Computed values

| Crystal | Symmetry | System | Theory | Remark | Result |
|---|---|---|---|---|---|
| SmMnSi | P4/nmm | (100) surface, 3.9 Å film | PBEsol+SOC | - | density of states within about 0.2 eV of the Fermi level 3.679 states/eV per atom; largest spin moment on one atom 5.512 μB; largest orbital moment on one atom, in size 1.883 μB |
| CaMgAuIn | - | thin film exposing the (110) face, slab thickness of about 12 Å, indexed in the ordered cell, In atoms nearest the surface replaced with Al | PBEsol | - | density of states within about 0.2 eV of the Fermi level 0.516 states/eV per atom |
| Ni2SnTe2 | P6_3/mmc | 2D sheet, 3-layer stack | rev-vdW-DF2 | - | density of states within about 0.2 eV of the Fermi level 0.627 states/eV per atom |
| BaAuO2 | P6_3/mmc | (11-20) face, 10.5 Å thick layer | HSE06 | doubtful: a missing or small moment may come from starting with too little spin, or none | density of states within about 0.2 eV of the Fermi level 0.846 states/eV per atom |
| Mn2Fe5Co | P3m1 | (11-20) face, 4.9 Å thick layer | HSE06 | doubtful: the cells may differ in a second way, such as a distortion that only some of them made, so their differences needn't come from the stated change | density of states within about 0.2 eV of the Fermi level 0.318 states/eV per atom; spin polarisation near the Fermi level -13.52 %; largest spin moment on one atom 3.963 μB |
| TaVCrC2 | R3m | (11-20) face, 5.9 Å thick layer | HSE06 | - | density of states within about 0.2 eV of the Fermi level 0.249 states/eV per atom; spin polarisation near the Fermi level -20.64 %; largest spin moment on one atom 2.220 μB |
| NiCu3 | Pmmn | (001) face, 17.2 Å thick layer | rev-vdW-DF2 | - | density of states within about 0.2 eV of the Fermi level 0.438 states/eV per atom |
| Pt8PdAl2 | C2/m | (001) face, 11.9 Å thick layer | TM | - | density of states within about 0.2 eV of the Fermi level 0.846 states/eV per atom |
| W2Pt3Pd | Pmm2 | (110) face, 4.5 Å thick layer | mBEEF | - | density of states within about 0.2 eV of the Fermi level 0.811 states/eV per atom |
| Mn2CoAl2B2 | Cmmm | - | HSE06 | doubtful: the run may have ended in a false, metastable or unconverged electronic or spin state | density of states within about 0.2 eV of the Fermi level 0.185 states/eV per atom; spin polarisation near the Fermi level 18.16 %; largest spin moment on one atom 0.919 μB |
| TaTcIrAl | F-43m | (110) face, 13.1 Å thick layer | TASK | - | density of states within about 0.2 eV of the Fermi level 0.331 states/eV per atom |
| Mn3Sn2 | R-3m | (10-11) face, 8.9 Å thick layer | r²SCAN | not the ground state | density of states within about 0.2 eV of the Fermi level 0.644 states/eV per atom; spin polarisation near the Fermi level -41.34 %; largest spin moment on one atom 4.190 μB |
| Zr4PtCu | P4/mmm | (110) face, 4.6 Å thick layer | optB88-vdW | - | density of states within about 0.2 eV of the Fermi level 1.288 states/eV per atom |
| Ti2Ni2GeSi | Pmc2_1 | (110) face, 9.7 Å thick layer | PBEsol | - | density of states within about 0.2 eV of the Fermi level 0.861 states/eV per atom |
| IrSb | P6_3/mmc | (11-20) face, 12.0 Å thick layer | r2SCAN+SOC | - | density of states within about 0.2 eV of the Fermi level 0.426 states/eV per atom |
| Zr2TiNi | P4mm | (110) face, 8.7 Å thick layer | LDA | - | density of states within about 0.2 eV of the Fermi level 1.226 states/eV per atom |
| GeSeTe | P3m1 | 2D sheet, 4-layer stack | r2SCAN+D3(BJ) | - | density of states within about 0.2 eV of the Fermi level 0.519 states/eV per atom |
| TiIr2RhAl4 | R-3m | - | r²SCAN | not the ground state | density of states within about 0.2 eV of the Fermi level 0.481 states/eV per atom; spin polarisation near the Fermi level 72.30 %; largest spin moment on one atom 1.185 μB |
| MgAu2Sn | Fm-3m | (110) surface, 9.5 Å film | MVS | - | density of states within about 0.2 eV of the Fermi level 0.330 states/eV per atom |
| Zr6InC | R-3 | (11-20) face, 8.5 Å thick layer | r²SCAN | - | density of states within about 0.2 eV of the Fermi level 1.102 states/eV per atom |
| MgAg2Cu | Fm-3m | (110) face, 6.7 Å thick layer | r²SCAN | doubtful | density of states within about 0.2 eV of the Fermi level 0.386 states/eV per atom |
| NpPd2Ge2 | I4/mmm | (100) face, 4.1 Å thick layer | PBEsol | - | density of states within about 0.2 eV of the Fermi level 1.650 states/eV per atom; spin polarisation near the Fermi level 60.65 %; largest spin moment on one atom 3.720 μB |
| Hf2RuSi2 | P4/mbm | (100) surface, 15.6 Å film | r2SCAN+SOC | - | density of states within about 0.2 eV of the Fermi level 0.487 states/eV per atom |
| Sc4Te4Se | C2/m | (110) face, 3.8 Å thick layer | LDA | - | density of states within about 0.2 eV of the Fermi level 0.632 states/eV per atom |